Simulation summary

crystal  space group  system  functional  result
molybdenum silicide MoSi2  I4/mmm  molybdenum atoms randomly occupying silicon lattice sites, 5% of Si sites, equivalent to 3.2 per 100 total lattice sites  PBEsol  typical spacing from one molybdenum atom to the closest other molybdenum atom 3.10 Å; typical nearest-neighbor distance from Mo to Si 2.58 Å; typical spacing from one silicon atom to the closest other silicon atom 2.59 Å
Al8Mo3  C2/m  randomly placed Mo atoms on Al sites, 6.1 per 100 lattice sites, or 8% of the Al sites  PBEsol  typical spacing from one molybdenum atom to the closest other molybdenum atom 2.74 Å; typical nearest-neighbor distance from Mo to Al 2.59 Å; typical spacing from one aluminum atom to the closest other aluminum atom 2.67 Å